At the r2SCAN meta-GGA level, cleavage fracture on (100) planes in CdTe [F$\bar{4}$3m, cubic] (cleaved between atomic layers 1.64 Å apart, one surface Te-terminated and the other Cd-terminated) shows a number of broken bonds per unit area of 9.3 per nm² and a longitudinal modulus along the plane normal of 52 GPa.